DFT results

Task: estimate the PET-OMat-S (machine-learned potential) result for Hg₄S₃Te [Cm, #8].
Answer: lowest q = 0 optical phonon frequency ν_opt (minus sign if imaginary) 14.65 cm-1

Task: estimate the PET-OMAD-S (machine-learned potential) result for Li2AlInSe4 [I-4].
Answer: lowest q = 0 optical phonon frequency ν_opt (minus sign if imaginary) 63.99 cm-1

Q: What does PBEsol give for SnPbSSe [R3m, #160] (biaxially strained by +2.4% in the (0001) plane, cell otherwise fixed)?
A: The lowest q = 0 optical phonon frequency ν_opt (minus sign if imaginary) is -42.32 cm-1.

Q: What does PBEsol give for AuAgBa₂O₄ [C2/m, #12] (shear strain of +3.38% between the [100] and [001] directions)?
A: The lowest q = 0 optical phonon frequency ν_opt (minus sign if imaginary) is 42.02 cm-1.

Q: What does r2SCAN give for Pb2Ti3O8 [C2/m]?
A: The lowest q = 0 optical phonon frequency ν_opt (minus sign if imaginary) is 70.97 cm-1, the ε_∞ (isotropic average) is 5.586 and the directionally averaged long-wavelength refractive index is 2.364.

Task: estimate the PBEsol result for Bi₃GaIn₂ [Cm, #8].
Answer: lowest q = 0 optical phonon frequency ν_opt (minus sign if imaginary) 19.26 cm-1

Task: estimate the HSE06 result for CaCu2Sn2 [C2/m] (-1.5% uniaxial strain along [001]).
Answer: lowest q = 0 optical phonon frequency ν_opt (minus sign if imaginary) 95.86 cm-1

Q: What does r2SCAN give for FrBrCl [C2/m, #12] (at p = 4 GPa)?
A: The lowest q = 0 optical phonon frequency ν_opt (minus sign if imaginary) is 21.00 cm-1, the ε_∞ (isotropic average) is 3.803 and the directionally averaged long-wavelength refractive index is 1.950.

Task: estimate the PBEsol result for BaCuF₃ [Pm3̄m, #221].
Answer: lowest q = 0 optical phonon frequency ν_opt (minus sign if imaginary) -110.9 cm-1

Q: What does r2SCAN give for Hf3Rh6Zn2Ga [Immm] (at 5 GPa)?
A: The lowest q = 0 optical phonon frequency ν_opt (minus sign if imaginary) is 89.86 cm-1.

Task: estimate the PET-OMAD-S (machine-learned potential) result for Ge₄SnSe₃Te₂ [R3m, #160].
Answer: lowest q = 0 optical phonon frequency ν_opt (minus sign if imaginary) 41.36 cm-1

Task: estimate the PBEsol+SOC result for Rb₃ClBr₂ [P3̄m1, #164].
Answer: lowest q = 0 optical phonon frequency ν_opt (minus sign if imaginary) 47.14 cm-1

Task: estimate the PBEsol result for Sn₂TiZrC₄ [P3m1, #156].
Answer: lowest q = 0 optical phonon frequency ν_opt (minus sign if imaginary) 61.60 cm-1

Q: What does HSE06 give for Al2AsSb [P-4m2] (+2.4% biaxial strain in the (001) plane)?
A: The lowest q = 0 optical phonon frequency ν_opt (minus sign if imaginary) is 88.57 cm-1.

Q: What does r2SCAN give for europium dicarbide [I4/mmm, #139] (biaxially strained by +3% in the (001) plane, cell otherwise fixed)?
A: The lowest q = 0 optical phonon frequency ν_opt (minus sign if imaginary) is 186.6 cm-1.

Task: estimate the r2SCAN result for ZnSc2O [R3m].
Answer: lowest q = 0 optical phonon frequency ν_opt (minus sign if imaginary) 115.4 cm-1